First-principles data

1. PdCr2V3 in P4/mmm: r2SCAN Pd quadrupolar coupling magnitude 76.3 MHz, highest NQR transition frequency for Pd 22.9 MHz
2. AlLi2H5 in Cmcm: r2SCAN Al quadrupolar coupling magnitude 8.29 MHz, highest NQR transition frequency for Al 2.43 MHz
3. V4LaSr3O12 in I4/m: r2SCAN+U V quadrupolar coupling magnitude 3.68 MHz, highest NQR transition frequency for V 0.742 MHz
4. Ga2Pt9Zr in P4/mmm: r2SCAN Ga quadrupolar coupling magnitude 0.233 MHz, highest NQR transition frequency for Ga 0.117 MHz
5. KHS4 in P-1: r2SCAN+rVV10 H quadrupolar coupling magnitude 0.111 MHz, highest NQR transition frequency for H 0.090 MHz
6. Cs4GaI5 in I4: r2SCAN+rVV10 Ga quadrupolar coupling magnitude 16.2 MHz, highest NQR transition frequency for Ga 8.10 MHz
7. VCsP2O7 in P21/c: r2SCAN+U V quadrupolar coupling magnitude 11.4 MHz, highest NQR transition frequency for V 2.45 MHz
8. Sr3Mn2GaO9 in P-3m1: r2SCAN+U Ga quadrupolar coupling magnitude 0.245 MHz, highest NQR transition frequency for Ga 0.122 MHz
9. RbNaHfF6 in P-31c: r2SCAN Na quadrupolar coupling magnitude 1.05 MHz, highest NQR transition frequency for Na 0.525 MHz, main component Vzz of the EFG tensor at Hf 4.74 ×10²¹ V/m², asymmetry parameter of the electric field gradient at Hf 0.00, Hf quadrupolar coupling magnitude 387 MHz, highest NQR transition frequency for Hf 82.8 MHz
10. KRuO4 in I41/a: r2SCAN Ru quadrupolar coupling magnitude 142 MHz, highest NQR transition frequency for Ru 42.7 MHz, main component Vzz of the EFG tensor at O 7.81 ×10²¹ V/m², asymmetry parameter of the electric field gradient at O 0.91, O quadrupolar coupling magnitude 4.84 MHz, highest NQR transition frequency for O 1.30 MHz
11. Sc3Co2RuSn3 in P-62m: r2SCAN Co quadrupolar coupling magnitude 61.7 MHz, highest NQR transition frequency for Co 13.0 MHz, main component Vzz of the EFG tensor at Ru 17.4 ×10²¹ V/m², asymmetry parameter of the electric field gradient at Ru 0.03, Ru quadrupolar coupling magnitude 193 MHz, highest NQR transition frequency for Ru 57.9 MHz
12. Rb2BaCdF6 in P21/c: r2SCAN Ba quadrupolar coupling magnitude 16.7 MHz, highest NQR transition frequency for Ba 8.50 MHz, main component Vzz of the EFG tensor at Cd 1.04 ×10²¹ V/m², asymmetry parameter of the electric field gradient at Cd 0.46
13. Al2BaSi2 in I4/mmm: r2SCAN Al quadrupolar coupling magnitude 3.52 MHz, highest NQR transition frequency for Al 1.06 MHz, main component Vzz of the EFG tensor at Si -4.07 ×10²¹ V/m², asymmetry parameter of the electric field gradient at Si 0.00
14. Ga2RhNiLa in P4/nmm: r2SCAN Ni quadrupolar coupling magnitude 8.07 MHz, highest NQR transition frequency for Ni 4.03 MHz, main component Vzz of the EFG tensor at Rh 10.0 ×10²¹ V/m², asymmetry parameter of the electric field gradient at Rh 0.00
15. PuBaO2 in R-3m: r2SCAN+U O quadrupolar coupling magnitude 0.165 MHz, highest NQR transition frequency for O 0.045 MHz
16. In4Ag3Sr in P4/mmm: r2SCAN In quadrupolar coupling magnitude 57.2 MHz, highest NQR transition frequency for In 8.89 MHz
17. Ba2Sr3LaTe6 in C2/m: r2SCAN+rVV10 La quadrupolar coupling magnitude 4.28 MHz, highest NQR transition frequency for La 0.908 MHz
18. GdEuNaH6 in P3: r2SCAN Eu quadrupolar coupling magnitude 20.1 MHz, highest NQR transition frequency for Eu 6.03 MHz, main component Vzz of the EFG tensor at Gd -9.26 ×10²¹ V/m², asymmetry parameter of the electric field gradient at Gd 0.00, Gd quadrupolar coupling magnitude 284 MHz, highest NQR transition frequency for Gd 142 MHz
19. Ni3MgSc2 in P4/mmm: r2SCAN Mg quadrupolar coupling magnitude 0.240 MHz, highest NQR transition frequency for Mg 0.072 MHz
20. Zn3PtIr2La3 in P-62m: r2SCAN Zn quadrupolar coupling magnitude 7.47 MHz, highest NQR transition frequency for Zn 2.22 MHz
21. CoNiAs2S2 in P21: r2SCAN Co quadrupolar coupling magnitude 22.2 MHz, highest NQR transition frequency for Co 4.75 MHz
22. PdSr2H6 in I4/mmm: r2SCAN Pd quadrupolar coupling magnitude 157 MHz, highest NQR transition frequency for Pd 47.1 MHz
23. SnTl2As2S6 in P-3: r2SCAN+rVV10 As quadrupolar coupling magnitude 143 MHz, highest NQR transition frequency for As 71.3 MHz, main component Vzz of the EFG tensor at S -14.3 ×10²¹ V/m², asymmetry parameter of the electric field gradient at S 0.97, S quadrupolar coupling magnitude 24.0 MHz, highest NQR transition frequency for S 13.8 MHz
24. AgPd2Mg2Sc5 in P4/mbm: r2SCAN Pd quadrupolar coupling magnitude 155 MHz, highest NQR transition frequency for Pd 42.2 MHz, main component Vzz of the EFG tensor at Ag 1.41 ×10²¹ V/m², asymmetry parameter of the electric field gradient at Ag 0.00